Relaxed structures from a DFT study of these cases:
- an O vacancy with added 2 H near the interface of nitrided SiO2 on the polar faces of 4H-SiC
- an O vacancy near the interface of nitrided SiO2 on the polar faces of 4H-SiC

They can include metastable forms and reference structures, such as a clean host or a free molecule. Learned potentials proposed many of the starting structures, and made any amorphous part.

A periodic cell (C83H5N13O61Si122, charge +1, net moment 1 μB), relaxed in r2SCAN:
284
Lattice="11.0972 0 0 -0.4268 11.089 0 -0.4669 -0.38 26.8402" pbc="T T T"
C 7.968 0.696 0.519
C 6.223 6.45 0.495
C 2.009 2.057 0.704
C 3.295 7.303 0.701
C 0.244 7.958 0.669
C 10.136 2.946 0.753
C 1.201 5.058 0.836
N 8.375 8.818 0.788
N 5.35 9.591 0.813
N 4.971 1.375 0.9
N 7.072 3.597 0.853
N 9.195 5.829 0.916
N 2.413 10.253 0.923
N 10.526 10.978 0.864
N 4.136 4.277 0.966
Si 10.039 9.289 1.24
Si 7.054 9.948 1.244
Si 1.55 0.325 1.349
Si 9.712 1.119 1.286
Si 6.635 1.788 1.345
Si 7.783 7.222 1.339
Si 5.074 7.863 1.277
Si 1.999 8.559 1.339
Si 4.094 10.746 1.334
Si 3.723 2.585 1.365
Si 0.767 3.33 1.414
Si 5.742 4.848 1.364
Si 2.918 5.536 1.42
Si 8.836 4.089 1.458
Si -0.102 6.285 1.456
C 1.552 0.377 3.232
C 9.665 1.135 3.183
C 6.691 1.869 3.203
C 3.688 2.587 3.246
C 5.842 4.83 3.223
C 7.941 7.04 3.203
C 4.956 7.771 3.188
C 1.971 8.5 3.222
C 10.099 9.234 3.161
C 7.105 10.032 3.161
C 4.116 10.732 3.224
C 0.724 3.333 3.272
C 8.803 4.09 3.268
C 2.853 5.561 3.278
C -0.155 6.283 3.28
Si 6.664 8.294 3.806
Si 8.812 10.483 3.818
Si 6.25 0.132 3.858
Si 3.263 0.862 3.882
Si 0.281 1.6 3.872
Si 8.389 2.338 3.87
Si 5.398 3.094 3.867
Si 2.432 3.828 3.904
Si 10.536 4.559 3.908
Si 7.525 5.34 3.886
Si 4.554 6.071 3.882
Si 1.572 6.792 3.896
Si 9.649 7.538 3.856
Si 3.687 9.002 3.857
Si 0.694 9.736 3.856
C 9.659 7.535 5.748
C 6.675 8.28 5.733
C 8.816 10.479 5.724
C 6.254 0.14 5.754
C 3.268 0.871 5.77
C 0.279 1.607 5.758
C 8.391 2.352 5.753
C 5.413 3.097 5.753
C 2.425 3.832 5.78
C 10.524 4.568 5.775
C 7.532 5.323 5.763
C 4.561 6.056 5.766
C 1.562 6.788 5.778
C 3.69 9.004 5.759
C 0.702 9.734 5.751
Si 1.559 0.367 6.386
Si 9.669 1.106 6.376
Si 6.684 1.86 6.396
Si 3.707 2.599 6.396
Si 0.714 3.333 6.396
Si 8.808 4.085 6.387
Si 5.83 4.823 6.404
Si 2.855 5.561 6.401
Si -0.155 6.307 6.391
Si 7.953 7.053 6.392
Si 4.979 7.783 6.396
Si 1.986 8.514 6.408
Si 10.093 9.255 6.388
Si 7.108 9.993 6.381
Si 4.12 10.728 6.401
C 1.565 0.365 8.263
C 9.669 1.105 8.253
C 6.686 1.864 8.284
C 3.716 2.604 8.272
C 0.716 3.338 8.272
C 8.806 4.09 8.257
C 5.83 4.821 8.29
C 2.859 5.563 8.277
C -0.155 6.31 8.266
C 7.961 7.044 8.286
C 4.974 7.776 8.29
C 1.986 8.511 8.304
C 10.098 9.258 8.283
C 7.107 9.994 8.277
C 4.121 10.728 8.295
Si -0.136 -0.107 8.921
Si 7.966 0.628 8.918
Si 4.979 1.366 8.929
Si 2.016 2.079 8.877
Si 10.074 2.839 8.854
Si 7.111 3.593 8.924
Si 4.126 4.328 8.938
Si 1.145 5.098 8.879
Si 9.248 5.806 8.919
Si 6.254 6.547 8.931
Si 3.27 7.28 8.946
Si 0.272 8.023 8.939
Si 8.392 8.772 8.924
Si 5.402 9.495 8.934
Si 2.412 10.235 8.945
C 2.029 2.07 10.738
C 10.07 2.838 10.703
C 1.149 5.109 10.742
C -0.126 -0.097 10.827
C 7.97 0.635 10.816
C 4.976 1.367 10.824
C 7.121 3.598 10.818
C 4.131 4.33 10.848
C 9.255 5.803 10.822
C 6.259 6.546 10.828
C 0.263 8.019 10.848
C 8.397 8.78 10.819
C 5.397 9.485 10.835
C 3.264 7.271 10.854
C 2.408 10.23 10.857
Si 0.716 3.336 11.147
Si 9.692 1.145 11.428
Si 6.683 1.874 11.438
Si 8.849 4.066 11.432
Si 7.974 7.05 11.433
Si 7.102 10.001 11.448
Si 1.574 0.396 11.498
Si 3.689 2.601 11.461
Si 5.85 4.824 11.476
Si 2.83 5.543 11.491
Si -0.137 6.278 11.485
Si 4.97 7.752 11.49
Si 1.968 8.496 11.486
Si 10.102 9.281 11.47
Si 4.124 10.727 11.461
C 0.722 3.331 12.872
C 9.711 1.172 13.325
C 6.67 1.886 13.31
C 7.985 7.061 13.299
C 7.096 10.013 13.337
C 3.676 2.612 13.374
C 8.887 4.053 13.353
C 5.892 4.834 13.393
C 2.815 5.505 13.438
C -0.143 6.255 13.445
C 4.955 7.725 13.414
C 1.953 8.485 13.374
C 10.099 9.313 13.382
C 4.123 10.714 13.355
C 1.58 0.418 13.495
Si 0.344 1.84 13.896
Si 8.394 2.36 13.924
Si 2.199 3.736 13.893
Si -0.388 4.384 13.901
Si 7.651 5.335 13.928
Si 3.67 8.985 13.933
Si 8.793 10.554 13.938
Si 6.242 0.163 13.953
Si 3.324 0.891 14.019
Si 5.41 3.132 13.997
Si 9.662 7.587 13.964
Si 6.685 8.268 13.97
Si 4.546 5.966 14.07
Si 1.552 6.732 14.094
Si 0.704 9.745 14.075
C 0.718 3.298 15.194
O 7.944 5.461 15.545
H 6.698 8.263 15.452
O 3.638 0.978 15.647
O 8.385 2.19 15.565
O 3.473 8.945 15.559
O 8.551 10.734 15.576
N 6.295 0.415 15.702
O 4.578 5.693 15.718
N 9.49 7.782 15.682
N 5.371 3.113 15.764
N 0.722 9.431 15.826
N 1.619 6.797 15.88
Si 7.924 0.751 16.192
Si 5.056 1.476 16.315
H 0.7 3.272 16.283
Si 2.12 8.441 16.3
Si 8.989 6.317 16.44
O 10.362 5.442 16.7
Si -0.636 8.786 16.715
Si 5.035 4.505 16.757
Si 0.597 6.265 17.204
O 0.006 7.691 17.745
O 7.945 0.847 17.774
O 6.166 5.143 17.755
O 8.268 6.737 17.797
O 2.571 8.417 17.831
O 4.925 1.546 17.942
O 3.937 3.955 17.868
O 9.767 9.715 17.853
O 1.111 5.66 18.65
Si 6.925 6.313 18.574
O 5.993 7.635 18.713
Si 4.02 2.619 18.797
O 0.3 0.666 18.876
O 2.545 1.999 19.013
Si 10.025 10.482 19.25
Si 7.635 0.367 19.272
O 6.053 10.313 19.323
Si 2.473 8.85 19.367
O 2.092 10.421 19.39
Si 1.751 0.744 19.6
Si 5.55 8.811 19.735
O 9.016 -0.23 19.835
O 7.5 5.804 20
O 3.96 8.757 19.981
O 7.399 1.72 20.128
Si 0.723 6.364 20.096
O 1.435 7.844 20.123
O 4.618 2.865 20.284
O 10.193 6.197 20.373
O -0.362 9.81 20.588
O 8.991 3.827 20.891
Si 8.817 5.457 20.881
O 6.219 8.417 21.144
O 1.468 0.847 21.21
Si 7.959 2.652 21.337
O 1.402 5.64 21.399
Si 5.189 2.655 21.78
O 6.628 3.39 21.922
Si 0.26 10.651 21.852
O 5.472 1.089 22.133
O 7.732 10.207 22.255
O 8.427 5.889 22.405
O 8.637 1.713 22.478
Si 6.594 9.104 22.53
O 10.595 0.026 22.825
O 1.313 9.869 22.818
O 4.193 3.194 22.924
Si 9.026 0.235 23.013
Si 1.546 5.82 22.99
O 5.338 9.822 23.248
O 2.587 6.978 23.436
Si 5.308 0.253 23.505
O 7.095 7.947 23.495
O 2.075 4.466 23.665
O 0.116 6.139 23.687
Si 7.757 6.521 23.716
O 3.749 0.259 23.845
Si 3.381 3.709 24.211
Si 2.097 10.358 24.157
O 6.71 5.57 24.527
O 8.679 0.004 24.603
O 6.174 0.889 24.751
O 8.912 6.818 24.796
Si 3.152 7.553 24.836
O 4.752 7.287 24.931
O 2.709 9.09 24.941
Si 10.328 6.127 25.016
O 1.549 0.148 25.108
O 2.732 2.542 25.135
O 4.379 4.638 25.106
O 0.005 2.239 25.173
O 8.275 2.391 25.342
O 9.932 4.55 25.412
Si 5.4 5.876 25.439
Si 7.626 0.849 25.493
Si 1.468 1.668 25.667
Si 9.767 2.946 25.766
O 2.573 6.714 26.112
O -0.097 7.13 26.118
H 0.804 4.683 26.588
H 6.661 3.24 26.665
H 8.721 5.42 26.731

A periodic cell (C83H5N13O61Si122, charge +1, net moment 1 μB), relaxed in r2SCAN:
284
Lattice="11.0972 0 0 -0.4268 11.089 0 -0.4669 -0.38 26.8402" pbc="T T T"
C 7.972 0.682 0.527
C 6.257 6.432 0.469
C 2.012 2.051 0.709
C 3.316 7.298 0.717
C 0.242 7.951 0.689
C 10.135 2.946 0.766
C 1.192 5.061 0.843
N 8.387 8.786 0.789
N 5.354 9.59 0.803
N 4.977 1.376 0.901
N 7.076 3.592 0.863
N 2.415 10.245 0.924
N 10.527 10.976 0.869
N 4.136 4.276 0.954
N 9.226 5.836 0.952
Si 10.043 9.283 1.25
Si 7.065 9.916 1.25
Si 9.716 1.123 1.296
Si 7.931 7.108 1.284
Si 5.101 7.87 1.292
Si 1.998 8.548 1.343
Si 4.099 10.745 1.334
Si 1.551 0.316 1.357
Si 6.645 1.79 1.355
Si 3.727 2.581 1.367
Si 0.766 3.332 1.418
Si 8.872 4.173 1.444
Si 5.753 4.827 1.361
Si 2.91 5.532 1.427
Si -0.174 6.264 1.451
C 1.558 0.372 3.238
C 9.669 1.129 3.19
C 6.696 1.862 3.209
C 3.692 2.584 3.247
C 5.848 4.828 3.22
C 7.94 7.037 3.19
C 4.964 7.764 3.194
C 1.977 8.494 3.225
C 10.103 9.23 3.169
C 7.111 10.021 3.162
C 4.122 10.727 3.224
C 0.728 3.329 3.277
C 8.808 4.079 3.271
C 2.858 5.556 3.283
C -0.14 6.282 3.293
Si 6.676 8.283 3.803
Si 8.817 10.477 3.821
Si 6.258 0.125 3.857
Si 3.269 0.858 3.883
Si 0.284 1.598 3.874
Si 8.396 2.34 3.87
Si 5.404 3.09 3.866
Si 2.434 3.824 3.906
Si 10.536 4.561 3.911
Si 7.538 5.336 3.881
Si 4.559 6.066 3.882
Si 1.572 6.786 3.899
Si 9.653 7.527 3.856
Si 3.692 8.996 3.857
Si 0.698 9.729 3.858
C 6.682 8.275 5.734
C 8.82 10.476 5.728
C 6.259 0.135 5.756
C 3.273 0.868 5.772
C 0.283 1.603 5.762
C 8.395 2.347 5.758
C 5.418 3.094 5.754
C 2.429 3.829 5.783
C 10.529 4.564 5.782
C 7.537 5.32 5.764
C 4.567 6.052 5.767
C 1.569 6.786 5.784
C 9.662 7.531 5.753
C 3.696 9.001 5.761
C 0.707 9.73 5.755
Si 1.564 0.364 6.386
Si 9.673 1.103 6.377
Si 6.69 1.857 6.395
Si 3.712 2.596 6.395
Si 0.718 3.33 6.397
Si 8.812 4.082 6.387
Si 5.837 4.82 6.403
Si 2.86 5.559 6.402
Si -0.15 6.304 6.391
Si 7.957 7.048 6.392
Si 4.985 7.779 6.395
Si 1.991 8.51 6.409
Si 10.097 9.251 6.389
Si 7.113 9.989 6.381
Si 4.125 10.725 6.401
C 1.569 0.363 8.267
C 9.673 1.103 8.257
C 6.69 1.861 8.286
C 3.72 2.602 8.274
C 0.721 3.336 8.276
C 8.811 4.088 8.26
C 5.834 4.819 8.293
C 2.864 5.561 8.28
C -0.15 6.309 8.269
C 7.965 7.042 8.29
C 4.979 7.774 8.292
C 1.991 8.51 8.308
C 10.102 9.257 8.287
C 7.111 9.992 8.28
C 4.126 10.726 8.298
Si -0.132 -0.108 8.921
Si 7.97 0.626 8.919
Si 4.983 1.365 8.929
Si 2.02 2.078 8.877
Si 10.078 2.837 8.854
Si 7.116 3.591 8.923
Si 4.13 4.326 8.938
Si 1.149 5.096 8.88
Si 9.252 5.805 8.919
Si 6.258 6.546 8.931
Si 3.274 7.279 8.946
Si 0.276 8.021 8.94
Si 8.396 8.77 8.925
Si 5.406 9.493 8.934
Si 2.416 10.234 8.945
C 2.032 2.07 10.741
C 10.073 2.838 10.706
C 1.153 5.109 10.744
C -0.122 -0.096 10.831
C 7.974 0.635 10.82
C 4.98 1.367 10.827
C 7.124 3.598 10.821
C 9.258 5.803 10.825
C 6.263 6.546 10.831
C 8.401 8.78 10.824
C 5.401 9.486 10.839
C 4.134 4.33 10.851
C 3.267 7.272 10.857
C 0.267 8.02 10.853
C 2.411 10.23 10.861
Si 0.72 3.336 11.147
Si 9.695 1.145 11.429
Si 6.687 1.874 11.438
Si 8.852 4.066 11.431
Si 7.978 7.05 11.434
Si 1.578 0.396 11.498
Si 3.692 2.601 11.46
Si 5.853 4.824 11.475
Si 2.833 5.543 11.489
Si -0.134 6.279 11.485
Si 4.974 7.753 11.489
Si 1.971 8.497 11.487
Si 10.105 9.282 11.472
Si 7.106 10.002 11.45
Si 4.128 10.728 11.461
C 0.724 3.332 12.873
C 9.713 1.174 13.332
C 6.673 1.887 13.313
C 7.989 7.063 13.303
C 7.099 10.014 13.343
C 3.679 2.614 13.376
C 8.89 4.054 13.355
C 5.895 4.836 13.396
C 2.817 5.507 13.439
C -0.139 6.257 13.449
C 4.957 7.727 13.416
C 1.956 8.489 13.379
C 10.101 9.316 13.388
C 4.126 10.717 13.359
C 1.582 0.42 13.498
Si 0.347 1.842 13.898
Si 8.396 2.363 13.925
Si 2.202 3.738 13.893
Si -0.385 4.385 13.9
Si 7.655 5.336 13.928
Si 3.673 8.988 13.935
Si 8.794 10.558 13.946
Si 6.244 0.165 13.954
Si 3.325 0.893 14.019
Si 5.412 3.133 13.994
Si 9.666 7.59 13.965
Si 6.688 8.268 13.972
Si 4.547 5.969 14.064
Si 1.556 6.735 14.094
Si 0.705 9.75 14.076
C 0.721 3.301 15.196
O 7.954 5.46 15.547
H 6.702 8.261 15.454
O 8.383 2.199 15.569
O 3.478 8.951 15.563
O 8.549 10.742 15.589
N 6.295 0.419 15.707
O 3.636 0.979 15.651
O 4.571 5.698 15.715
N 9.499 7.785 15.686
N 5.367 3.114 15.764
N 0.723 9.44 15.833
N 1.624 6.807 15.885
Si 7.921 0.762 16.197
Si 5.054 1.478 16.313
H 0.703 3.277 16.285
Si 2.123 8.452 16.3
Si 8.999 6.318 16.437
Si 5.026 4.508 16.744
O 10.37 5.446 16.717
Si -0.633 8.791 16.72
Si 0.606 6.274 17.206
O 6.155 5.153 17.741
O 7.926 0.879 17.784
O 8.272 6.739 17.794
O 0.011 7.698 17.755
O 2.571 8.442 17.836
O 4.924 1.548 17.943
O 3.935 3.961 17.867
O 9.761 9.718 17.862
Si 6.917 6.322 18.546
O 1.131 5.671 18.653
O 6.003 7.653 18.704
Si 4.031 2.629 18.794
O 0.327 0.665 18.869
O 2.563 2.014 19.058
Si 10.032 10.499 19.246
Si 7.638 0.399 19.283
Si 2.484 8.861 19.373
O 6.073 10.326 19.353
O 2.115 10.433 19.427
Si 1.763 0.751 19.619
Si 5.561 8.819 19.734
O 9.036 -0.163 19.838
O 7.481 5.793 19.976
O 3.974 8.759 19.984
Si 0.728 6.378 20.089
O 1.45 7.851 20.132
O 7.372 1.744 20.162
O 4.664 2.893 20.273
O 10.184 6.209 20.316
O -0.367 9.815 20.588
Si 8.822 5.468 20.816
O 8.97 3.841 20.904
O 6.229 8.407 21.147
O 1.452 0.854 21.225
Si 7.952 2.663 21.368
O 1.339 5.657 21.426
Si 5.172 2.656 21.779
Si 0.252 10.649 21.858
O 6.619 3.404 22.011
O 5.462 1.101 22.143
O 7.713 10.237 22.241
O 8.439 5.942 22.341
O 8.642 1.73 22.498
Si 6.578 9.138 22.517
O 10.582 0.014 22.83
O 1.306 9.863 22.82
O 4.15 3.216 22.892
Si 9.019 0.243 23.029
Si 1.469 5.838 23.022
O 5.314 9.828 23.233
O 2.539 6.98 23.445
Si 5.293 0.26 23.517
O 7.093 7.99 23.51
Si 7.82 6.602 23.634
O 2.025 4.48 23.679
H 6.474 4.711 23.747
O 0.047 6.16 23.727
O 3.732 0.268 23.834
Si 3.317 3.687 24.19
Si 2.091 10.354 24.16
O 6.626 5.514 24.292
O 8.657 -0.011 24.604
O 6.167 0.885 24.753
O 8.829 6.746 24.836
Si 3.142 7.55 24.829
O 4.755 7.245 24.868
O 2.738 9.093 24.931
O 1.542 0.124 25.116
O 2.694 2.519 25.107
O 4.393 4.588 25.053
Si 10.273 6.079 25.089
O -0.027 2.181 25.181
O 8.258 2.378 25.344
O 9.949 4.493 25.364
Si 7.618 0.836 25.518
Si 5.309 5.856 25.496
Si 1.44 1.642 25.683
Si 9.755 2.928 25.79
O 2.62 6.697 26.113
O -0.133 7.131 26.125
H 0.792 4.674 26.593
H 6.674 3.23 26.678

A periodic cell (C83H5N13O61Si122, charge +1, net moment 1 μB), relaxed in r2SCAN:
284
Lattice="11.0972 0 0 -0.4268 11.089 0 -0.4669 -0.38 26.8402" pbc="T T T"
C 7.968 0.697 0.523
C 6.253 6.427 0.475
C 2.014 2.059 0.708
C 3.323 7.297 0.716
C 0.256 7.945 0.693
N 8.423 8.8 0.709
C 10.125 2.945 0.753
C 1.194 5.062 0.84
N 5.34 9.603 0.794
N 4.981 1.392 0.901
N 7.085 3.59 0.912
N 9.211 5.824 0.945
N 2.42 10.253 0.925
N 10.547 10.986 0.869
N 4.148 4.276 0.954
Si 9.713 1.139 1.288
Si 6.659 1.895 1.33
Si 5.812 4.754 1.342
Si 7.907 7.015 1.305
Si 5.109 7.865 1.286
Si 2.019 8.55 1.346
Si 10.146 9.315 1.292
Si 7.005 9.994 1.262
Si 4.098 10.776 1.333
Si 1.572 0.335 1.359
Si 3.734 2.59 1.362
Si 0.752 3.334 1.413
Si 8.764 4.125 1.397
Si 2.925 5.524 1.424
Si -0.186 6.248 1.449
C 1.561 0.378 3.239
C 9.671 1.135 3.184
C 6.694 1.857 3.213
C 3.693 2.589 3.247
C 5.84 4.84 3.225
C 7.945 7.047 3.186
C 4.968 7.771 3.188
C 1.98 8.498 3.225
C 10.098 9.232 3.17
C 7.124 10.021 3.15
C 4.125 10.732 3.223
C 0.727 3.334 3.273
C 8.815 4.083 3.259
C 2.859 5.56 3.281
C -0.141 6.283 3.289
Si 6.675 8.286 3.8
Si 8.818 10.494 3.821
Si 6.259 0.141 3.854
Si 3.275 0.867 3.884
Si 0.285 1.606 3.872
Si 8.39 2.351 3.865
Si 5.41 3.096 3.865
Si 2.435 3.828 3.903
Si 10.526 4.558 3.903
Si 7.536 5.323 3.876
Si 4.564 6.064 3.879
Si 1.574 6.785 3.895
Si 9.658 7.52 3.857
Si 3.696 9.003 3.855
Si 0.71 9.737 3.86
C 9.662 7.535 5.749
C 6.682 8.278 5.729
C 8.82 10.479 5.724
C 6.261 0.134 5.753
C 3.275 0.871 5.773
C 0.283 1.607 5.76
C 8.396 2.35 5.756
C 5.417 3.097 5.757
C 2.429 3.832 5.782
C 10.53 4.567 5.778
C 7.537 5.324 5.761
C 4.564 6.058 5.768
C 1.568 6.789 5.78
C 3.696 9.004 5.759
C 0.705 9.733 5.752
Si 1.564 0.369 6.385
Si 9.672 1.109 6.375
Si 6.691 1.859 6.392
Si 3.713 2.601 6.395
Si 0.718 3.335 6.395
Si 8.813 4.085 6.384
Si 5.835 4.824 6.4
Si 2.86 5.562 6.4
Si -0.15 6.304 6.388
Si 7.956 7.05 6.39
Si 4.983 7.782 6.394
Si 1.991 8.511 6.407
Si 10.096 9.254 6.388
Si 7.111 9.991 6.38
Si 4.126 10.727 6.4
C 1.568 0.365 8.265
C 9.673 1.104 8.255
C 6.69 1.863 8.285
C 3.719 2.605 8.274
C 0.72 3.339 8.275
C 8.81 4.09 8.258
C 5.833 4.822 8.292
C 2.863 5.564 8.28
C -0.151 6.311 8.267
C 7.965 7.044 8.288
C 4.979 7.778 8.291
C 1.99 8.513 8.306
C 10.101 9.259 8.284
C 7.111 9.994 8.278
C 4.125 10.728 8.297
Si -0.133 -0.106 8.92
Si 7.969 0.629 8.917
Si 4.982 1.368 8.928
Si 2.019 2.081 8.876
Si 10.077 2.839 8.853
Si 7.115 3.593 8.921
Si 4.129 4.329 8.937
Si 1.147 5.098 8.879
Si 9.251 5.807 8.917
Si 6.257 6.548 8.93
Si 3.274 7.281 8.944
Si 0.276 8.023 8.938
Si 8.395 8.772 8.924
Si 5.405 9.495 8.933
Si 2.415 10.236 8.944
C 2.031 2.071 10.74
C 10.071 2.839 10.705
C 1.151 5.111 10.744
C -0.124 -0.095 10.83
C 7.972 0.636 10.819
C 4.978 1.369 10.826
C 7.123 3.599 10.82
C 9.257 5.804 10.824
C 6.261 6.548 10.831
C 8.399 8.782 10.822
C 5.4 9.487 10.838
C 4.133 4.331 10.85
C 3.265 7.274 10.856
C 0.265 8.021 10.851
C 2.41 10.231 10.859
Si 0.718 3.338 11.147
Si 9.694 1.146 11.428
Si 6.685 1.875 11.437
Si 8.851 4.067 11.431
Si 7.976 7.051 11.433
Si 7.105 10.003 11.449
Si 1.576 0.397 11.496
Si 3.691 2.602 11.459
Si 5.852 4.825 11.475
Si 2.832 5.545 11.489
Si -0.135 6.281 11.485
Si 4.972 7.755 11.489
Si 1.97 8.498 11.487
Si 10.103 9.283 11.471
Si 4.126 10.73 11.46
C 0.723 3.333 12.873
C 9.711 1.175 13.331
C 6.671 1.888 13.312
C 7.987 7.064 13.303
C 7.097 10.015 13.342
C 3.677 2.614 13.375
C 8.888 4.055 13.355
C 5.893 4.836 13.396
C 2.815 5.508 13.439
C -0.141 6.258 13.45
C 4.955 7.728 13.417
C 1.953 8.49 13.379
C 10.098 9.316 13.387
C 4.123 10.717 13.357
C 1.58 0.421 13.496
Si 0.345 1.843 13.897
Si 8.394 2.363 13.926
Si 2.2 3.739 13.893
Si -0.387 4.386 13.9
Si 7.653 5.336 13.928
Si 3.671 8.988 13.935
Si 8.792 10.558 13.945
Si 6.242 0.165 13.952
Si 3.322 0.893 14.018
Si 5.41 3.133 13.994
Si 9.663 7.59 13.966
Si 6.686 8.269 13.972
Si 4.545 5.969 14.065
Si 1.555 6.737 14.095
Si 0.702 9.75 14.075
C 0.719 3.302 15.195
O 7.952 5.46 15.548
H 6.7 8.263 15.454
O 3.631 0.978 15.65
O 8.38 2.195 15.57
O 3.475 8.952 15.563
O 8.546 10.74 15.588
N 6.291 0.417 15.705
O 4.571 5.697 15.717
N 9.495 7.784 15.689
N 5.365 3.112 15.764
N 0.718 9.441 15.833
N 1.623 6.809 15.887
Si 7.916 0.758 16.196
Si 5.05 1.476 16.312
H 0.701 3.276 16.284
Si 2.119 8.456 16.302
Si 8.997 6.316 16.438
Si 5.023 4.505 16.746
O 10.37 5.445 16.716
Si -0.636 8.792 16.722
Si 0.604 6.274 17.207
O 6.153 5.145 17.746
O 7.918 0.867 17.784
O 8.272 6.729 17.799
O 0.008 7.697 17.756
O 2.563 8.455 17.838
O 4.917 1.545 17.943
O 3.929 3.956 17.866
O 9.762 9.718 17.867
Si 6.919 6.311 18.553
O 1.13 5.67 18.654
O 6.006 7.642 18.716
Si 4.03 2.627 18.798
O 0.33 0.661 18.878
O 2.564 2.012 19.078
Si 7.634 0.39 19.285
Si 10.031 10.497 19.253
Si 2.479 8.86 19.38
O 6.075 10.312 19.366
O 2.116 10.432 19.452
Si 1.761 0.75 19.638
Si 5.558 8.807 19.744
O 9.035 -0.163 19.84
O 7.484 5.78 19.983
O 3.97 8.747 19.985
Si 0.728 6.373 20.092
O 1.444 7.848 20.134
O 7.367 1.739 20.156
O 4.673 2.901 20.269
O 10.185 6.196 20.321
O -0.375 9.812 20.598
Si 8.825 5.452 20.822
O 8.974 3.826 20.914
O 1.437 0.852 21.241
O 6.212 8.388 21.163
Si 7.951 2.646 21.369
O 1.342 5.656 21.43
Si 5.173 2.656 21.777
Si 0.243 10.642 21.873
O 6.624 3.392 22.016
O 5.453 1.097 22.132
O 7.73 10.197 22.236
O 8.448 5.931 22.351
O 8.636 1.698 22.488
Si 6.575 9.125 22.526
O 1.302 9.854 22.827
O 10.576 -0.007 22.858
O 4.147 3.219 22.885
Si 9.009 0.218 23.038
Si 1.476 5.836 23.026
O 5.327 9.835 23.249
O 2.555 6.97 23.448
Si 5.292 0.268 23.516
O 7.08 7.973 23.528
Si 7.814 6.585 23.637
O 2.018 4.473 23.684
O 0.053 6.178 23.73
O 3.729 0.262 23.824
H 6.526 4.654 23.817
Si 3.318 3.684 24.188
Si 2.092 10.349 24.163
O 6.633 5.498 24.306
O 8.609 -0.043 24.606
O 6.154 0.912 24.744
O 8.827 6.766 24.844
Si 3.152 7.545 24.832
O 4.765 7.236 24.891
O 2.749 9.089 24.929
O 4.38 4.593 25.049
O 1.547 0.12 25.123
O 2.707 2.509 25.102
Si 10.279 6.085 25.09
O -0.005 2.199 25.177
O 8.305 2.368 25.281
O 9.956 4.505 25.363
Si 7.604 0.878 25.509
Si 5.312 5.833 25.505
Si 1.45 1.643 25.682
Si 9.762 2.929 25.779
O 2.61 6.701 26.115
O -0.146 7.159 26.123
H 8.01 8.404 26.522
H 0.794 4.671 26.59
